DFT results

r2SCAN gives As_S (site 1 of 2) in monoclinic Ga₂Cu₂S₃Te [C2] (1/12 substitution) (remark: doubtful) a net spin magnetisation per cell of 0.282 μB and a largest local spin magnetic moment μ_spin of 0.059 μB.